Calculated properties

1. TaW2Mo (Fm-3m), (110) surface, 4.5 Å film: r²SCAN density of states within about 0.2 eV of the Fermi level 0.880 states/eV per atom
2. BaNiO₅Yb₂(100) slab (Immm, no. 71), 3.7 Å thick: r²SCAN (remark: doubtful: the cell isn't fully relaxed) density of states within about 0.2 eV of the Fermi level 1.035 states/eV per atom, spin polarisation near the Fermi level -91.87 %, largest spin moment on one atom 1.598 μB
3. Cu₂NiPd(101̄0) slab (R3̄m, no. 166), 6.0 Å thick: r²SCAN density of states within about 0.2 eV of the Fermi level 0.745 states/eV per atom, spin polarisation near the Fermi level -41.06 %, largest spin moment on one atom 0.869 μB
4. Au₂Ge₂Sr(110) slab (P4/nmm, no. 129), 6.7 Å thick: GGA-PBEsol density of states within about 0.2 eV of the Fermi level 0.573 states/eV per atom
5. Sc5AsSe4 (Immm), (100) surface, 5.7 Å film: GGA-PBEsol density of states within about 0.2 eV of the Fermi level 0.469 states/eV per atom
6. Ca2Pd6Sb3 (P-62m), (10-10) surface, 19.7 Å film: r²SCAN (remark: doubtful) density of states within about 0.2 eV of the Fermi level 0.346 states/eV per atom
7. NbW2Mo3 (Cmmm), (010) surface, 4.7 Å film: HISS density of states within about 0.2 eV of the Fermi level 1.266 states/eV per atom
8. Co₂NiPt (I4/mmm, no. 139): HSE06 density of states within about 0.2 eV of the Fermi level 0.429 states/eV per atom, spin polarisation near the Fermi level -51.70 %, largest spin moment on one atom 2.233 μB
9. CoPd₃(110) slab (P4/mmm, no. 123), 5.7 Å thick: HSE12s density of states within about 0.2 eV of the Fermi level 0.233 states/eV per atom, spin polarisation near the Fermi level -18.64 %, largest spin moment on one atom 2.674 μB
10. Co₃FePt(010) slab (P2₁/m, no. 11), 3.6 Å thick: EV93 density of states within about 0.2 eV of the Fermi level 1.030 states/eV per atom, spin polarisation near the Fermi level -66.01 %, largest spin moment on one atom 3.074 μB
11. GeRhY(110) slab (Pnma, no. 62), 7.2 Å thick: r2SCAN+SOC density of states within about 0.2 eV of the Fermi level 0.563 states/eV per atom
12. MoGeSi (P4/nmm), (101) surface, 12.4 Å film: vdW-DF3-opt2 density of states within about 0.2 eV of the Fermi level 0.391 states/eV per atom
13. NbO-type NW(110) slab, 6.7 Å thick: GGA-PBEsol density of states within about 0.2 eV of the Fermi level 0.556 states/eV per atom
14. GaHfPdRu(100) slab (I4̄m2, no. 119), 8.4 Å thick: HSE06 density of states within about 0.2 eV of the Fermi level 0.389 states/eV per atom
15. Sc2RuSn, (110) film, about 9 Å thick (on the ordered crystal's own axes), with Ni for the outermost Ru: HSE06 density of states within about 0.2 eV of the Fermi level 0.600 states/eV per atom
16. Nb₄Pt(100) slab (C2/m, no. 12), 13.2 Å thick: GGA-PBEsol density of states within about 0.2 eV of the Fermi level 1.040 states/eV per atom
17. BIr₄Mg₂Sc₂(101) slab (I4/mmm, no. 139), 14.0 Å thick: GAM density of states within about 0.2 eV of the Fermi level 0.287 states/eV per atom
18. N₂VZr₂(110) slab (C2/m, no. 12), 16.4 Å thick: r2SCAN+SOC density of states within about 0.2 eV of the Fermi level 0.492 states/eV per atom
19. Ag₃InSn₂(010) slab (Cmcm, no. 63), 12.8 Å thick: LDA (remark: doubtful) density of states within about 0.2 eV of the Fermi level 0.359 states/eV per atom
20. In₂PdZr, (001) film, ca. 10 Å thick, in the ordered crystal's own setting: r²SCAN density of states within about 0.2 eV of the Fermi level 0.595 states/eV per atom
21. Cu₂InMg(101̄0) slab (P6₃/mmc, no. 194), 11.3 Å thick: HSE06 (remark: doubtful) density of states within about 0.2 eV of the Fermi level 0.319 states/eV per atom
22. CaPd₅Sc₄, (110) film, ca. 9 Å thick, in the ordered crystal's own setting: r²SCAN density of states within about 0.2 eV of the Fermi level 0.592 states/eV per atom
23. Bi₆LaY₅(010) slab (C2/m, no. 12), 20.0 Å thick: HISS density of states within about 0.2 eV of the Fermi level 0.139 states/eV per atom
24. NbNiTe₅ (Cmcm, no. 63), sheet, layer count 2: r²SCAN (remark: doubtful) density of states within about 0.2 eV of the Fermi level 0.248 states/eV per atom
25. AsIn₅P₄(112̄0) slab (R3̄m, no. 166), 5.8 Å thick: r²SCAN density of states within about 0.2 eV of the Fermi level 0.607 states/eV per atom
26. Ba₂InZn(110) slab (Fm3̄m, no. 225), 14.5 Å thick: r2SCAN+SOC density of states within about 0.2 eV of the Fermi level 0.883 states/eV per atom
27. Ir4CuGa3 (I4/mmm), (100) surface, 4.2 Å film: HISS density of states within about 0.2 eV of the Fermi level 0.531 states/eV per atom
28. Cs₂F₅NbORb(100) slab (I4mm, no. 107), 6.6 Å thick: AM05 (remark: doubtful: the average over energy may be far from the value at the Fermi level itself, and can even change the other way) density of states within about 0.2 eV of the Fermi level 0.620 states/eV per atom
29. ZrPd2Cu (Pmmn), (001) surface, 9.7 Å film: LDA density of states within about 0.2 eV of the Fermi level 0.581 states/eV per atom
30. Ba₂MgSr(110) slab (P4/mmm, no. 123), 9.2 Å thick: GGA-PBEsol (remark: doubtful) density of states within about 0.2 eV of the Fermi level 1.580 states/eV per atom
31. GaMg₃(111) slab (Pm3̄m, no. 221), 12.5 Å thick: LDA (remark: doubtful) density of states within about 0.2 eV of the Fermi level 0.407 states/eV per atom
32. B₆MgSc₂(101̄0) slab (P6/mmm, no. 191), 14.0 Å thick: vdW-DF-cx density of states within about 0.2 eV of the Fermi level 0.238 states/eV per atom